First-principles data

At the r²SCAN level, hexagonal MoNb2N3 (molybdenum niobium nitride) (P63/mmc) shows a formation energy of -0.9 eV per atom.
According to PBEsol, Ti10PbSi (C2/m) (remark: doubtful: it relaxed to a cell whose proportions differ from the given one's by over 8%) has a formation energy of -0.2 eV per atom.
According to r²SCAN+SOC, tetragonal Ca2AgAl7 intermetallic (P4mm) has a formation energy of -0.3 eV per atom.
At the PET-MAD-S 1.6+D3(BJ) (machine-learned potential) level, monoclinic SrN3I (P21/m) shows a formation energy of -0.8 eV per atom.